{"compound": "MnGaAlSe₄", "space_group": "I4̄, no. 82", "method": "HSE", "calculated band gap [eV]": 3.0}
{"compound": "LaFeIrGe₂", "space_group": "I4̄m2, no. 119", "method": "HSE", "calculated band gap [eV]": 0.0}